According to transition-state theory on ωB97M-V//r2SCAN+rVV10, the reaction nPrCOOH → C4H7O2* + H* (by O-H scission, opening one of the surface's Si-O bonds; nPrCOOH = butanoic acid) on amorphous SiO2 surface bearing 4.1 OH groups per nm² (lateral cell area 1.45 nm², under 10 Pa of gas) (remark: r2SCAN+rVV10 missed its lab check on sticking probabilities; one patch of a glass that a learned potential made; the product can fall back, so it assumes a further step that takes 1 s; the slab has a lower form; with estimated vibrations) has a log10 of the net rate per site in s⁻¹, ignoring competing reactions (150 °C) of -4.7, a log10 of the net rate per site in s⁻¹, ignoring competing reactions (250 °C) of -6.3, a log10 of the net rate per site in s⁻¹, ignoring competing reactions (350 °C) of -7.7 and a log10 of the net rate per site in s⁻¹, ignoring competing reactions (450 °C) of -8.7.